Simulation summary

germanium (Ge) (Fd-3m), Na interstitial at the 90° Shockley partial dislocation, Burgers vector 1/6⟨112⟩, line along ⟨110⟩, glide plane (111), core structure: glide set, with the double-period reconstruction, one defect per 16.1 Å of line by HSE06 on r2SCAN geometries (remark: not checked against measurements; an electronic state is unsure) → lowest-formation-energy charge state in the dislocation core, E_F at midgap 1 e, lowest-formation-energy charge state in the bulk crystal, E_F at midgap 1 e
monoclinic hafnium oxide (P2_1/c), Mg-Ta pair (Mg_Hf–Ta_Hf), charge 0, spin 1/2, about C1 symmetry, nucleus: O with 3 Hf at 2.04 to 2.18 Å, 2.73 Å from the atom with the most spin by r2SCAN on HSE06 geometries (remark: this charge is never the stable one; in a test radical the isotropic part was over 25% off the all-electron value) → ¹⁷O Fermi contact term -12.4 MHz, electron–nuclear dipolar coupling constant T for ¹⁷O (A∥ = A_iso + 2T) -10.0 MHz